First-principles data

crystal & system & functional & remark & joint adsorption energy of the two molecules in the pre-reaction state, bound if negative [eV] \\
\hline
hydroxylated α-cristobalite SiO₂(101) with 4.9 single silanols per nm² & reaction O-Mn(C5H5)* + H2O + H2O → O-Mn(OH)* + CpH + H2O (co-reactant's ligand exchange; following O-H* + MnCp2 → O-Mn(C5H5)* + CpH; the grafted Mn is bonded to one O and one OH of the surface), 1.63 nm² slab cell & rev-vdW-DF2//r2SCAN+rVV10 & not checked against measurements; the reference surface isn't in its lowest form; the reference surface relaxed to a lower form & -1.56 \\